formula, symmetry, case, experiment, theory, remark, result
Y3CoO6, #36, -, -, r2SCAN+rVV10, -, largest atomic moment 2.70 μB; magnetisation 0.36 T; lead of parallel spins over the best other order 1 meV per magnetic atom
Th3AsN3, #148, C_N defect, -, "the study of a defect (r2SCAN+rVV10, along one configuration coordinate)", -, defect's Huang-Rhys factor 7.2; room-temperature width of the acceptor's emission band 0.262 eV
Magnéli phase V7O13, -, -, -, r2SCAN+U+rVV10, -, largest atomic moment 1.35 μB; magnetisation 0.53 T; lead of parallel spins over the best other order 8 meV per magnetic atom
SmTh3N4, Pm-3m, neutral N vacancy, -, r²SCAN, 4f moments left out, change of the net moment by a vacancy 0.00 μB
Y3TaO4Br6, #176, no spin, -, r2SCAN+rVV10, -, formation energy -2.72 eV/atom
Ba3Pd2Zn, #62, -, -, r²SCAN, -, bulk modulus 25 GPa
mullite-type Bi2Fe4O9, -, -, band gap = 2.1 eV (approximate value), HSE06, -, theoretical band gap 3.59 eV
K3BiSe3, #198, -, -, r2SCAN+rVV10, -, shear modulus 10 GPa; Young's modulus 25 GPa
Mg4HfN4, Cmcm, -, -, HSE06, -, theoretical band gap 2.87 eV
Na15Sn4, I-43d, -, -, r²SCAN, -, theoretical band gap 0.00 eV
Ca8Ta11NbO38, #3, (011) surface plane, -, r²SCAN, -, surface energy 1.02 J/m2
Cu2HgGeTe3Se, #8, (021) surface plane, -, r2SCAN+rVV10, -, surface energy 0.49 J/m2
Ba(N3)Cl, #11, -, -, HSE06, -, formation energy -0.92 eV/atom
BaMg2O3, #71, -, -, r2SCAN+rVV10, -, density 4.94 g/cm³; energy above competing phases 45 meV/atom; cohesive energy 5.32 eV/atom
DyCoSi2, Cmcm, "(131) surface, no spin", -, r²SCAN, -, surface energy 1.54 J/m2
TaMo2O6, #136, -, -, HSE06, without spin-orbit coupling, "complexity factor of the electrons in HSE06 0.9; electron mass in HSE06, in the lightest direction 1.07 mₑ; electron mass in HSE06, in the heaviest direction 1.12 mₑ; least vertical distance from the electrons' band to the next, near its edge, in HSE06 0.61 eV; assured complexity factor of the electrons in HSE06 0.9; assured density-of-states mass of the electrons in HSE06 0.98 mₑ"
BaIn6Sn, #123, -, -, r²SCAN, -, formation energy -0.30 eV/atom
triclinic CaSi2O5, -, -, -, r²SCAN, -, shear modulus 83 GPa; Young's modulus 208 GPa
MgHgSn2P4, #82, (114) surface plane, -, r2SCAN+rVV10, -, surface energy 0.88 J/m2
Ca5Au4, #14, -, -, r²SCAN, another defect is cheaper, energy of the cheapest swap of two unlike atoms 2.04 eV
Y15C19, #128, -, -, r²SCAN, -, volume 15.2 Å³/atom
BaSn2Bi, #8, -, -, r2SCAN+rVV10, -, net magnetic moment 0.00 μB/atom
Sc2Ta3Ge4, #62, (101) surface plane, -, r²SCAN, -, work function 3.95 eV
CuMgInTe3, P-4, (102) surface, -, r²SCAN, -, surface energy 0.42 J/m2
Mg2ZnO3, #63, -, -, "the study of doping limits (r2SCAN, against HSE06's band edges)", -, n-type doping limit below the conduction-band bottom -0.23 eV; p-type doping limit above the valence-band top 0.01 eV
AgHg2BS4, #31, Ni_B defect, -, "the study of a defect (r2SCAN, against HSE06's band edges)", -, "defect's formation energy in mid-gap, under the growth that favours it 0.93 eV; defect's formation energy in mid-gap on its cheapest site, under the growth that favours it 0.93 eV"
Y2FeC2, Pnma, -, -, r2SCAN+rVV10, -, theoretical band gap 0.00 eV
KLuMgSe3, Cmcm, -, -, "r2SCAN+U, at the ground state's structure", -, estimated depth of Ce³⁺'s 5d level below the conduction band 0.59 eV
BiAl2Se4, #126, -, -, r2SCAN+rVV10, -, net magnetic moment 0.00 μB/atom
ScInSe2, R-3m, Sr on Sc's site, -, a hydrogen-like model (on r2SCAN+rVV10's band mass), a hydrogen-like estimate, "defect's acceptor level, above the valence-band top 0.00 eV; defect's deepest level, from the nearer band edge 0.00 eV"
BeAl2SiN4, #7, -, -, HSE06+D3, -, net magnetic moment 0.00 μB/atom
Zr2SnC MAX phase, P63/mmc, -, -, r²SCAN, -, formation energy -0.88 eV/atom